Calculated properties

a-Si0.5Na0.31Ti0.19Ox by r²SCAN+rVV10 (remark: a learned potential made the glass) → mass density 2.618 g/cc, Young's modulus 56.3 GPa, average cation coordination 4.68, bond length averaged over all bonds 1.984 angstrom, formation energy per atom (E_form) -2.90 eV atom⁻¹
amorphous Fe59P25B16 by r²SCAN (remark: a learned potential made the glass) → mass density 6.424 g/cc, average coordination number 10.7, bond length averaged over all bonds 2.429 angstrom, formation energy per atom (E_form) -0.0958 eV atom⁻¹
a-Te0.66Ge0.21Sb0.13 by r²SCAN+rVV10 (remark: a learned potential made the glass) → mass density 5.572 g/cc, Young's modulus 20.9 GPa, average coordination number 2.67, bond length averaged over all bonds 2.758 angstrom, formation energy per atom (E_form) 0.0406 eV atom⁻¹
Co0.63Ta0.19Ni0.18 amorphous alloy by r²SCAN (remark: a learned potential made the glass) → mass density 11.26 g/cc, average coordination number 12.3, bond length averaged over all bonds 2.575 angstrom, formation energy per atom (E_form) 0.0269 eV atom⁻¹
a-Ti0.63Si0.24La0.13Ox by r²SCAN+rVV10 (remark: a learned potential made the glass) → mass density 3.911 g/cc, Young's modulus 91.8 GPa, average cation coordination 5.43, bond length averaged over all bonds 1.991 angstrom, formation energy per atom (E_form) -3.28 eV atom⁻¹
a-Si0.36Ta0.34Ti0.2Zr0.1Ox by r²SCAN+rVV10 (remark: a learned potential made the glass) → mass density 4.757 g/cc, Young's modulus 80.4 GPa, average cation coordination 4.90, bond length averaged over all bonds 1.853 angstrom, formation energy per atom (E_form) -3.09 eV atom⁻¹
a-Sn0.58Zn0.22Hf0.14In0.06Ox by r²SCAN+rVV10 (remark: a learned potential made the glass) → mass density 6.871 g/cc, Young's modulus 126 GPa, average cation coordination 5.62, bond length averaged over all bonds 2.069 angstrom, formation energy per atom (E_form) -2.02 eV atom⁻¹
a-Si0.77Y0.13Mg0.1Ox by r²SCAN+rVV10 (remark: a learned potential made the glass) → mass density 2.781 g/cc, Young's modulus 74.0 GPa, average cation coordination 4.33, bond length averaged over all bonds 1.788 angstrom, formation energy per atom (E_form) -3.06 eV atom⁻¹